Calculated properties

| Formula | Symmetry | Case | Functional | Volume per atom [Å^3/atom] |
|---|---|---|---|---|
| ZnGa2SnO6 | R3 | - | HSE06 | 10.5 |
| Ga3N2As | R3 | at 1.5 GPa | r2SCAN | 14.6 |
| MgCdZn2Te4 | P3m1 | - | PBEsol | 30.8 |
| PdLi6 | R-3m | - | r2SCAN | 16.4 |